Calculated properties

## amorphous InGaZnO₄, In atom (bonded to 6 O; to 5 O without the defect; 3.86 Å from the defect) at interstitial H (charge -1; as H on metal; nearest metals In at 1.7 Å, Ga at 1.9 Å, Ga at 2.9 Å, In at 3.4 Å and In at 3.5 Å)
HSE06 on r2SCAN geometries results
remark: such values missed their lab check, which had only other elements; a learned potential made the glass; usually not the lowest form at this charge
quadrupole coupling constant C_Q of ¹¹⁵In: -199 MHz